First-principles data

r2SCAN gives Cu as an interstitial at the interface of TiSi(111) on Si(001) (1.12×10¹⁴ per cm²) (remark: another sort of site lies lower; a nearly equal site gives another shift; an idealized interface; this method failed its lab check) an electron barrier of 0.27 eV and a hole barrier of 0.51 eV.
r2SCAN with HSE06 band edges predicts that the Hf–ZnO(0001) interface (remark: this method failed its lab check) has an electron barrier of -0.22 eV and a hole barrier of 2.71 eV.
r2SCAN+rVV10 with HSE06 band edges predicts that the LaS(100) [Fm3̄m]/Mg₂Sn(111) [Fm3̄m] interface (remark: this method failed a lab check: a barrier's change between two metals on one substrate) has an electron barrier of -0.09 eV and a hole barrier of 0.13 eV.
r2SCAN with HSE06 band edges gives the MoIr–AlGaN₂(0001) interface (remark: this method failed its lab check) an electron barrier of 2.58 eV and a hole barrier of 1.61 eV.